Simulation summary

LiScAuAl (F-43m) by DFT (LDA) → E_f -0.73 eV atom⁻¹
Nb5Fe (P4/mmm), -0.8% biaxial strain in the (001) plane by DFT-HSE06 → average DOS within approximately ±0.2 eV of the Fermi level 0.799 states/eV per atom, spin polarisation in the vicinity of the Fermi level 8.59 %, largest atomic spin magnetic moment 2.810 μB, E(ε) − E(0) 1.084 meV per atom, average in-plane stress (σ_xx + σ_yy)/2 (tensile > 0) -1.530 GPa
KRbCdFCl3 (Imm2) by DFT-r2SCAN (remark: doubtful: the cell and its end members may not have kept one structure) → ΔH_mix relative to Rb2CdFCl3 (Immm) and K2CdFCl3 (Immm) 0.662 meV per atom
antimony(III) bromide (SbBr3) (P-1), at 4 gigapascals by evGW0@r²SCAN → theoretical band gap 2.99 eV